First-principles data

Formula & Case & Theory & Remark & (2+/0) defect level below the bottom of the conduction band [eV] & (2+/0) defect level above the top of the valence band [eV] \\
\hline
self-trapped hole center in the peroxide configuration (q = +2) in a-InGaZnO$_4$ (quench rate 270 K ps⁻¹) & sites at the valence band top, averaged & HISS & a learned potential made the glass; not checked against measurements, and a related check on crystals missed & 2.25 & 1.14 \\